First-principles data

## Co at the Σ5 (001) twist grain boundary in fcc Cu, areal solute density 1/0.64 nm⁻²
RPBE results
remark: only its sign in r2SCAN was checked against measurements
Rice-Wang change in work of separation per solute atom, solute at its most stable site on either fracture surface (negative if embrittling): -0.09 eV